PET-OMAD-S (machine-learned potential) run on ZrSi₂C₃ [P3m1] finished: atomic volume = 12.2 Å3/atom
PBEsol run on ordered Sn₀.₂₅Ge₀.₁₂₅Si₀.₆₂₅ [R3m] finished: isotropic shear modulus μ (Hill approximation) = 39.63 GPa, E_VRH = 100.2 GPa, C11 = 122.5 GPa, C12 = 46.95 GPa, C13 = 36.94 GPa, C33 = 150.0 GPa
r²SCAN-L run on Fe₆BSi₂ [P-62m] finished: density of states within about 0.4 eV of the Fermi energy = 0.538 states/eV per atom, spin polarisation in the vicinity of the Fermi level = -42.89 %, largest atomic spin magnetic moment = 2.294 μ_B
PBEsol run on AgSbAs₂ [I-42d] finished: atomic volume = 26.8 Å3/atom
DD-RSH-CAM run on AsSI [P2₁/m], on the lattice of AsSBr finished: computed bandgap energy = 1.69 eV
PBEsol run on PdTl₂F₆ [Fm-3m], -2.25% uniaxial strain along [110] finished: min. optical phonon freq. at Γ (imag. as negative) = 38.36 cm^-1, mean clamped-ion dielectric constant = 3.155, mean long-wavelength refractive index = 1.776
r2SCAN run on SbAsO₄ [I4₁/a] finished: computed lowest direct bandgap = 2.921 eV
PET-OMat-S (machine-learned potential) run on ordered Cd₀.₇₅Zn₀.₂₅Se₀.₅Te₀.₅ [P3m1] finished: compression modulus = 40 GPa